With GGA-PBEsol, we obtain for tetragonal BiAgOTe(100) surface in P4/nmm, tetragonal (film 6.1 angstroms in thickness) (remark: doubtful) a DOS within ~0.2 eV of E$_{F}$ of 0.112 states/eV per atom.

Calculations on orthorhombic MoSiO$_{4}$(100) surface in Cmmm, orthorhombic (film 9.5 angstroms in thickness) with GGA-PBEsol yield a DOS within ~0.2 eV of E$_{F}$ of 0.211 states/eV per atom.

Calculations on tetragonal Bi$_{2}$GaIn(001) surface in P-4m2, tetragonal (film 14.2 angstroms in thickness) with DFT-LDA (remark: doubtful: the k-mesh, or the interpolation on it, may be too coarse) yield a DOS within ~0.2 eV of E$_{F}$ of 0.321 states/eV per atom.

Calculations on a sheet of rhombohedral Sc$_{2}$SeTe$_{2}$ in R-3m, rhombohedral (2L) with PBE+D3(BJ) yield a DOS within ~0.2 eV of E$_{F}$ of 0.102 states/eV per atom.

With GGA-PBE, we obtain for orthorhombic GaNi$_{2}$Sb(100) surface in Pmn2$_{1}$, orthorhombic (film 7.3 angstroms in thickness) a DOS within ~0.2 eV of E$_{F}$ of 0.745 states/eV per atom.

Calculations on cubic Fe(111) surface in Fm-3m, cubic (film 9.8 angstroms in thickness) with GGA-PBEsol (remark: doubtful) yield a DOS within ~0.2 eV of E$_{F}$ of 1.816 states/eV per atom.

Calculations on the (110) surface of RuNiAl2 in P4/mmm (6.3 Å film) with GGA-PBEsol yield a DOS within ~0.2 eV of E$_{F}$ of 0.486 states/eV per atom.

With DFT-LDA, we obtain for orthorhombic TiZrHfN$_{3}$(010) surface in Imm2, orthorhombic (film 4.5 angstroms in thickness) a DOS within ~0.2 eV of E$_{F}$ of 0.507 states/eV per atom.

Calculations on the (001) surface of orthorhombic MnP in Pnma (8.8 Å film) with GGA-PBEsol yield a DOS within ~0.2 eV of E$_{F}$ of 0.657 states/eV per atom, a spin polarization near E$_{F}$ of -35.64 % and a maximum site-projected spin moment of 2.334 Bohr magnetons.

Calculations on a sheet of YNbSe4 in P2/m (3 layers) with r²SCAN yield a DOS within ~0.2 eV of E$_{F}$ of 0.154 states/eV per atom.

With revPBE, we obtain for the (001) surface of rock-salt YSb in Fm-3m (15.3 Å film) a DOS within ~0.2 eV of E$_{F}$ of 0.139 states/eV per atom.

Calculations on the (110) surface of WGeSi in I4mm (13.9 Å film) with RPBE yield a DOS within ~0.2 eV of E$_{F}$ of 0.554 states/eV per atom.

Calculations on trigonal Al$_{3}$CuAg(11-20) surface in P3m1, trigonal (film 6.3 angstroms in thickness) with GGA-PBEsol yield a DOS within ~0.2 eV of E$_{F}$ of 0.262 states/eV per atom.

Calculations on monoclinic Ti$_{3}$Zr$_{2}$N$_{5}$(100) surface in C2/m, monoclinic (film 13.5 angstroms in thickness) with GGA-PBE yield a DOS within ~0.2 eV of E$_{F}$ of 0.419 states/eV per atom.

With GGA-PBEsol, we obtain for a (100) film of TaAsP (slab thickness of about 12 Å, indexed in the ordered cell, As atoms nearest the surface replaced with Bi) (remark: doubtful: the average over energy may be far from the value at the Fermi level itself, and can even change the other way) a DOS within ~0.2 eV of E$_{F}$ of 0.323 states/eV per atom.

Calculations on a (001) film of ZrC (approximately 9 Å thick, with Mo on the outermost Zr sites) with revPBE yield a DOS within ~0.2 eV of E$_{F}$ of 0.547 states/eV per atom.